DFT results

Formula; System; Functional; Remark; Equilibrium defect charge for any Fermi-level position within the band gap of monolayer MoS2 [e]
an O vacancy near the interface of amorphous Al2O3 on monolayer MoS2; 1.5 Å into the amorphous Al2O3 from interface 1, at a site bonded to 3 Al; TASK; "one site in one model; shallow levels aren't counted; includes a wider rearrangement of the stack; a lower structure may be missing"; 2
an O vacancy with added 2 F near the interface of amorphous SiO2 on monolayer MoS2; 1.8 Å into the amorphous SiO2 from interface 1; HISS; "one site in one model; shallow levels aren't counted"; 0.00
O dangling bond (backed by three Hf) with Cl in place of the O near the interface of amorphous HfO2 on monolayer MoS2; 2.0 Å into the amorphous HfO2 from interface 1; HISS; "one site in one model; shallow levels aren't counted"; 0.00